DFT results

[r²SCAN] cubic lead selenide (PbSe) (space group Pm-3m) (remark: doubtful: it includes the strain energy of another functional's geometry): energy relative to the rocksalt structure = 262.7 meV/atom
[GGA-PBE] wurtzite cadmium telluride (space group P6_3mc): energy relative to the rocksalt structure = -117.8 meV/atom